DFT results

r²SCAN predicts that Hf2ZrMoO8 (P-42m) has a magnetic moment per atom of 0.17 μB/atom.
r²SCAN gives Fe6CoNi (P-6m2) a magnetic moment per atom of 2.36 μB/atom.